Simulation summary

fully strained Si0.5Ge0.5 on Si(001), Si vacancy (charge 0; 2.0 Å into the Si from the interface; nearest its centre are Si at 2.0 Å, Si at 2.1 Å and Si at 2.1 Å) in a stack | PBEsol on HSE06 geometries (remark: atoms' shifts narrowly missed their lab check; one small model of the interface) | initial-state shift in the 2p binding energy of one germanium atom caused by the defect centered 3.9 Å away -0.06 eV | initial-state shift in the 2p binding energy of one silicon atom caused by the defect centered 4.4 Å away -0.01 eV